Computed values

According to r2SCAN+rVV10//rev-vdW-DF2, CH3OH* → CH2OH* + H* on Mo(110) already carrying 1.8 × 10¹⁴ CH2CHCHCH2/cm² (slab cell with a surface area of 1.12 nm²) (remark: the same calculation in rev-vdW-DF2 missed its lab check on clean surfaces' barriers; the layer has a lower arrangement that the search missed; any barrier to entering the layer is left out) has a transition-state energy referenced to the vapor-phase reactant of -0.05 eV. According to optB88-vdW//rev-vdW-DF2, the surface reaction Ti(CH3)Cl3(ad) → Ti(CH3)Cl2(ad) + Cl(ad) on the Si termination of C54-TiSi2(111) in the presence of 17.6 preadsorbed Ti atoms per nm² (slab cell with a surface area of 1.36 nm²) (remark: the same calculation in rev-vdW-DF2 missed its lab check on clean surfaces' barriers; the program warned about an electronic state) has a transition-state energy referenced to the vapor-phase reactant of -5.33 eV. According to RPBE//rev-vdW-DF2, the NiSi2(111) surface reaction SiHCl3* → SiCl3* + H* (Si-terminated slab, 15.6 at./nm² of preadsorbed Si) (slab cell with a surface area of 1.15 nm²) has a transition-state energy referenced to the vapor-phase reactant of 1.19 eV and a change in apparent activation energy relative to the clean surface, both measured from the gas phase of 0.30 eV. According to rev-vdW-DF2, the reaction SiH4* → SiH3* + H* on Si-terminated tetragonal MoSi2(112) precovered with 9.7 CO per nm² (1.24 nm² cell) (remark: this method missed its lab check on clean surfaces' barriers; the layer has a lower arrangement that the search missed; the surface itself rearranges; may include a further rebuilding of the surface; the top lies below the separated reactants or products) has a transition-state energy referenced to the vapor-phase reactant of 0.66 eV. According to r2SCAN+rVV10//rev-vdW-DF2, the reaction Ni(dmap)2* → Ni(dmap)* + dmap* on Al/Ni-terminated NiAl(110) precovered with 1.8 dmap per nm² (1.64 nm² cell, dmap: 1-dimethylamino-2-propoxide) (remark: the same calculation in rev-vdW-DF2 missed its lab check on clean surfaces' barriers; the layer rearranges into a higher form than its reference, and a lower one may exist; the search may have missed a lower arrangement of the layer; any barrier to entering the layer is left out; DFT didn't follow the whole path) has a transition-state energy referenced to the vapor-phase reactant of -0.28 eV. At the rev-vdW-DF2 level, the reaction RuOF4* → RuOF3* + F* on Ru(0001) precovered with 9.8 O per nm² (1.02 nm² cell) (remark: this method missed its lab check on clean surfaces' barriers; the barrier may be too high, as the path starts above the reactants' lowest state; the layer rearranges into a higher form than its reference, and a lower one may exist; the path may rise further; only an estimate, as no saddle converged) shows a transition-state energy referenced to the vapor-phase reactant of -1.24 eV. According to rev-vdW-DF2, breakdown of RhCl(CO)2* into RhCl(CO)* and CO* on an Rh(211) surface carrying a preadsorbed Si layer of 3.7 atoms per nm² (slab cell with a surface area of 1.07 nm²) (remark: this method missed its lab check on clean surfaces' barriers) has a transition-state energy referenced to the vapor-phase reactant of -4.44 eV. At the rev-vdW-DF2 level, the surface reaction SiH2Cl2* → SiHCl2* + H* on CsCl-type RuSi (110), Ru/Si-terminated, carrying 7.2 Cl per nm² beforehand (slab cell with a surface area of 0.97 nm²) (remark: this method missed its lab check on clean surfaces' barriers; the surface itself rearranges) shows a transition-state energy referenced to the vapor-phase reactant of -0.24 eV and a change in apparent activation energy relative to the clean surface, both measured from the gas phase of 1.16 eV. According to rev-vdW-DF2, the reaction Si2Cl6* → 2 SiCl3* on Si-terminated CoSi2(111) precovered with 3.4 acac per nm² (1.49 nm² cell, acac: acetylacetonate) (remark: this method missed its lab check on clean surfaces' barriers; the layer has a lower arrangement that the search missed; counts from the reactant's rearranged layer; the top may be too high, as its layer is in a higher form than the reactant's; the barrier may be too low, as DFT didn't follow the whole path) has a transition-state energy referenced to the vapor-phase reactant of 1.04 eV. At the rev-vdW-DF2 level, bond scission in Ru(CO)5* giving Ru(CO)4* and CO* on the Al-terminated (100) facet of RuAl bearing 14.9 Al adatoms per nm² (slab cell with a surface area of 1.61 nm²) (remark: this method missed its lab check on clean surfaces' barriers; the surface itself rearranges; the layer is metastable; further bonds break past the saddle) shows a transition-state energy referenced to the vapor-phase reactant of -2.20 eV and a change in apparent activation energy relative to the clean surface, both measured from the gas phase of -0.30 eV. According to rev-vdW-DF2, the dissociation of adsorbed SiH2Cl2 into adsorbed SiHCl2 and adsorbed H on the Si-terminated (011) surface of MnP-type RhSi (b < a < c setting) precovered with 10.1 F per nm² (slab cell with a surface area of 1.58 nm²) (remark: this method missed its lab check on clean surfaces' barriers; the layer has a lower arrangement that the search missed; the surface itself rearranges; counts from the reactant's rearranged layer; may include a further rebuilding of the surface; any barrier to entering the layer is left out) has a transition-state energy referenced to the vapor-phase reactant of -0.32 eV. According to rev-vdW-DF2, the reaction AlI3* → AlI2* + I* on Al-terminated θ-CuAl2(001) precovered with 2.2 dmap per nm² (1.83 nm² cell, dmap: 1-dimethylamino-2-propoxide) (remark: this method missed its lab check on clean surfaces' barriers; the surface itself rearranges; any barrier to entering the layer is left out) has a transition-state energy referenced to the vapor-phase reactant of -1.92 eV. At the r2SCAN+rVV10//rev-vdW-DF2 level, the surface reaction C2H2(ads) → 2 CH(ads) on Al/Co-terminated CoAl(110) with 4.4 CO per nm² coadsorbed (slab cell with a surface area of 0.91 nm²) (remark: the same calculation in rev-vdW-DF2 missed its lab check on clean surfaces' barriers; any barrier to entering the layer is left out; the slab's lower magnetic state isn't used) shows a transition-state energy referenced to the vapor-phase reactant of -1.59 eV. At the r2SCAN+rVV10//rev-vdW-DF2 level, the reaction Ir(EtCp)(cod)* → Ir(cyclo[CCH2CH2CHCHCH2CH2CH])(EtCp)* + H* on Ir(111) precovered with 3.7 CO per nm² (1.61 nm² cell, cod: 1,5-cyclooctadiene) (remark: the same calculation in rev-vdW-DF2 missed its lab check on clean surfaces' barriers; any barrier to entering the layer is left out) shows a transition-state energy referenced to the vapor-phase reactant of -1.32 eV. According to r2SCAN+rVV10//rev-vdW-DF2, the reaction Ti(CH3)Cl3* → Ti(CH2)Cl3* + H* on Al-terminated γ-TiAl(110) precovered with 8.8 H per nm² (slab cell with a surface area of 1.37 nm²) (remark: the same calculation in rev-vdW-DF2 missed its lab check on clean surfaces' barriers; the slab's lower magnetic state isn't used) has a transition-state energy referenced to the vapor-phase reactant of -1.19 eV and a change in apparent activation energy relative to the clean surface, both measured from the gas phase of -0.15 eV. According to optB88-vdW//rev-vdW-DF2, the reaction Ta(CH3)3Cl2* → Ta(CH3)2Cl2* + CH3* on Si-terminated TaSi2(10-12) precovered with 7.9 Cl per nm² (1.53 nm² cell) (remark: the same calculation in rev-vdW-DF2 missed its lab check on clean surfaces' barriers; the surface itself rearranges; counts from the reactant's rearranged layer; the top may be too high, as its layer is in a higher form than the reactant's; may include a further rebuilding of the surface; DFT didn't follow the whole path) has a transition-state energy referenced to the vapor-phase reactant of 0.31 eV. At the RPBE//rev-vdW-DF2 level, the reaction Sc(MeCp)3* → Sc(cyclo[C(CH2)CHCHCHCH])(MeCp)2* + H* on Al/Sc-terminated Al3Sc(111) precovered with 2.5 CH3CH(CH2)CH3 per nm² (slab cell with a surface area of 2.03 nm²) (remark: the surface itself rearranges; the layer rearranges into a higher form than its reference, and a lower one may exist; any barrier to entering the layer is left out) shows a transition-state energy referenced to the vapor-phase reactant of 2.51 eV. At the rev-vdW-DF2 level, the reaction Co(CO)3(NO)* → Co(CO)3* + NO* on the Co/Si termination of CoSi(100) precovered by CH3 at 5.1 per nm² (slab cell with a surface area of 1.17 nm²) (remark: this method missed its lab check on clean surfaces' barriers; the barrier may be too high, as the path starts above the reactants' lowest state; the saddle has no imaginary mode on a rigid slab; the surface itself rearranges; the layer rearranges into a higher form than its reference, and a lower one may exist; any barrier to entering the layer is left out; further bonds break past the saddle) shows a transition-state energy referenced to the vapor-phase reactant of -1.62 eV. At the RPBE//rev-vdW-DF2 level, the reaction SiH3CH3* → CH3* + SiH3* on Si-terminated PtSi(011) (axes b < a < c) precovered with 4.4 PF3 per nm² (slab cell with a surface area of 1.58 nm²) (remark: counts from the reactant's rearranged layer; the search may have missed a lower arrangement of the layer) shows a transition-state energy referenced to the vapor-phase reactant of 1.96 eV and a change in apparent activation energy relative to the clean surface, both measured from the gas phase of 0.25 eV. At the optB88-vdW//rev-vdW-DF2 level, H2* → 2 H* on the (110) facet of Al3Ti, Al-terminated and precovered with 11.4 Cl per nm² (slab cell with a surface area of 1.4 nm²) (remark: the same calculation in rev-vdW-DF2 missed its lab check on clean surfaces' barriers; the layer has a lower arrangement that the search missed; the barrier may be far too high, as the path may not begin at the reactant's lowest pose; the surface itself rearranges; may include a further rebuilding of the surface; a lower path may have been missed; DFT didn't follow the whole path) shows a transition-state energy referenced to the vapor-phase reactant of 0.77 eV. At the optB88-vdW//rev-vdW-DF2 level, the reaction SiH2Cl2* → SiH2Cl* + Cl* on Ni/Si-terminated NiSi(111) precovered with 8.6 CO per nm² (1.16 nm² cell) (remark: the same calculation in rev-vdW-DF2 missed its lab check on clean surfaces' barriers; the barrier may be too high, as the path starts above the reactants' lowest state; the layer rearranges into a higher form than its reference, and a lower one may exist) shows a transition-state energy referenced to the vapor-phase reactant of 2.72 eV. According to RPBE//rev-vdW-DF2, the reaction Ni(CH2CHCH2)(Cp)* → Ni(CH2CHCH2)* + (Cp)* on Ni-terminated δ-Ni2Si(100) (axes b < a < c) precovered with 3.8 Cl per nm² (slab cell with a surface area of 1.05 nm²) (remark: the layer rearranges into a higher form than its reference, and a lower one may exist; close to its periodic image, so may depend on the cell's size; DFT didn't follow the whole path) has a transition-state energy referenced to the vapor-phase reactant of 0.58 eV and a change in apparent activation energy relative to the clean surface, both measured from the gas phase of 1.68 eV. At the RPBE//rev-vdW-DF2 level, the elementary step SiHCl3* → SiCl3* + H* on the Si termination of Mo3Si(110) at 11.8 nm⁻² N precoverage (slab cell with a surface area of 1.35 nm²) (remark: the layer has a lower arrangement that the search missed; the surface itself rearranges; counts from the reactant's rearranged layer; may include a further rebuilding of the surface) shows a transition-state energy referenced to the vapor-phase reactant of 0.82 eV. At the optB88-vdW//rev-vdW-DF2 level, WOCl4* dissociation into WCl4* and O* on the Si-terminated (112) surface of tetragonal WSi2 with 18.5 preadsorbed W atoms per nm² (slab cell with a surface area of 1.24 nm²) (remark: the same calculation in rev-vdW-DF2 missed its lab check on clean surfaces' barriers; the barrier may be far too high, as the path may not begin at the reactant's lowest pose; the saddle has no imaginary mode on a rigid slab; the layer is metastable; further bonds break past the saddle) shows a transition-state energy referenced to the vapor-phase reactant of -6.56 eV.